Computed values

Q: What does r2SCAN+rVV10 give for a-Si–B–O (19.8 at.% Si, 16.2 at.% B and 64 at.% O) (remark: a learned potential made the glass)?
A: The ρ is 2.093 g/cm³, the modulus of elasticity is 42.3 GPa, the average cation coordination number is 3.55, the mean nearest-neighbour bond distance is 1.523 Å and the ΔEf is -2.78 eV atom⁻¹.

Q: What does r2SCAN+rVV10 give for a-Ti–La–Hf–O (20.9 at.% Ti, 12.8 at.% La, 1.8 at.% Hf and 64.5 at.% O) (remark: a learned potential made the glass)?
A: The ρ is 5.234 g/cm³, the modulus of elasticity is 106 GPa, the average cation coordination number is 6.33, the mean nearest-neighbour bond distance is 2.200 Å and the ΔEf is -3.57 eV atom⁻¹.

Task: estimate the r2SCAN+rVV10 result for a-Sn–Zn–Ga–Mg–O (15.9 at.% Sn, 13.8 at.% Zn, 5.7 at.% Ga, 5.3 at.% Mg and 59.3 at.% O) (remark: a learned potential made the glass).
Answer: ρ 5.820 g/cm³, modulus of elasticity 114 GPa, average cation coordination number 5.03, mean nearest-neighbour bond distance 2.017 Å and ΔEf -1.87 eV atom⁻¹

Task: estimate the DFT-r2SCAN result for amorphous Co60Al20Ta11Cr9 (remark: a learned potential made the glass).
Answer: ρ 8.695 g/cm³, average CN 12.6, mean nearest-neighbour bond distance 2.616 Å and ΔEf -0.00798 eV atom⁻¹

Task: estimate the r2SCAN+rVV10 result for a-Sn–Al–In–Ga–O (11 at.% Sn, 9.5 at.% Al, 9.1 at.% In, 8.3 at.% Ga and 62.2 at.% O) (remark: a learned potential made the glass).
Answer: ρ 5.771 g/cm³, modulus of elasticity 138 GPa, average cation coordination number 5.34, mean nearest-neighbour bond distance 2.007 Å and ΔEf -2.16 eV atom⁻¹

Task: estimate the r2SCAN+rVV10 result for amorphous Si53Y34Ca7Sr6 oxynitride with 17% N (remark: a learned potential made the glass).
Answer: ρ 3.761 g/cm³, modulus of elasticity 98.9 GPa, average cation coordination number 5.16, mean nearest-neighbour bond distance 2.087 Å and ΔEf -3.02 eV atom⁻¹

Task: estimate the r2SCAN+rVV10 result for a-Si–La–O–N (36.1 at.% Si, 4.5 at.% La, 20.8 at.% O and 38.7 at.% N) (remark: a learned potential made the glass).
Answer: ρ 3.322 g/cm³, modulus of elasticity 159 GPa, average cation coordination number 4.28, mean nearest-neighbour bond distance 1.863 Å and ΔEf -1.75 eV atom⁻¹

Task: estimate the r2SCAN+rVV10 result for a-Si–Mg–O–N (31 at.% Si, 11.5 at.% Mg, 25.9 at.% O and 31.7 at.% N) (remark: a learned potential made the glass).
Answer: ρ 2.873 g/cm³, modulus of elasticity 161 GPa, average cation coordination number 4.18, mean nearest-neighbour bond distance 1.824 Å and ΔEf -1.89 eV atom⁻¹

Task: estimate the r2SCAN+rVV10 result for a-Si–Zr–O (26.3 at.% Si, 7 at.% Zr and 66.7 at.% O) (remark: a learned potential made the glass).
Answer: ρ 2.739 g/cm³, modulus of elasticity 69.1 GPa, average cation coordination number 4.29, mean nearest-neighbour bond distance 1.730 Å and ΔEf -3.09 eV atom⁻¹

Q: What does r2SCAN+rVV10 give for a-In–Sn–Ga–W–O (14.3 at.% In, 8 at.% Sn, 6.6 at.% Ga, 5.9 at.% W and 65.2 at.% O) (remark: a learned potential made the glass)?
A: The ρ is 6.614 g/cm³, the modulus of elasticity is 102 GPa, the average cation coordination number is 5.48, the mean nearest-neighbour bond distance is 2.038 Å and the ΔEf is -1.91 eV atom⁻¹.

Task: estimate the r2SCAN+rVV10 result for a-Si–Ca–Zr–B–O (19.9 at.% Si, 7.2 at.% Ca, 6.2 at.% Zr, 2.9 at.% B and 63.8 at.% O) (remark: a learned potential made the glass).
Answer: ρ 2.944 g/cm³, modulus of elasticity 65.7 GPa, average cation coordination number 4.60, mean nearest-neighbour bond distance 1.902 Å and ΔEf -3.12 eV atom⁻¹

Task: estimate the r2SCAN+rVV10 result for amorphous Ti41Sc28Hf22Al9 oxide (remark: a learned potential made the glass).
Answer: ρ 5.223 g/cm³, modulus of elasticity 132 GPa, average cation coordination number 5.78, mean nearest-neighbour bond distance 2.019 Å and ΔEf -3.53 eV atom⁻¹

Q: What does r2SCAN+rVV10 give for a-Nb–Te–O (8 at.% Nb, 24 at.% Te and 68 at.% O) (remark: a learned potential made the glass)?
A: The ρ is 5.274 g/cm³, the modulus of elasticity is 52.6 GPa, the average cation coordination number is 4.47, the mean nearest-neighbour bond distance is 1.966 Å and the ΔEf is -1.58 eV atom⁻¹.

Q: What does r2SCAN+rVV10 give for a-Hf–Zr–Al–O (14.3 at.% Hf, 11.2 at.% Zr, 9.4 at.% Al and 65.1 at.% O) (remark: a learned potential made the glass)?
A: The ρ is 6.784 g/cm³, the modulus of elasticity is 149 GPa, the average cation coordination number is 6.00, the mean nearest-neighbour bond distance is 2.052 Å and the ΔEf is -3.57 eV atom⁻¹.

Task: estimate the r2SCAN+rVV10 result for a-Sn–In–O (19.5 at.% Sn, 16.6 at.% In and 63.9 at.% O) (remark: a learned potential made the glass).
Answer: ρ 6.728 g/cm³, modulus of elasticity 119 GPa, average cation coordination number 5.81, mean nearest-neighbour bond distance 2.112 Å and ΔEf -1.78 eV atom⁻¹

Q: What does r2SCAN+rVV10 give for a-Al–La–Si–O–N (32.1 at.% Al, 6.3 at.% La, 3.8 at.% Si, 42.7 at.% O and 15 at.% N) (remark: a learned potential made the glass)?
A: The ρ is 3.751 g/cm³, the modulus of elasticity is 147 GPa, the average cation coordination number is 4.65, the mean nearest-neighbour bond distance is 1.976 Å and the ΔEf is -2.75 eV atom⁻¹.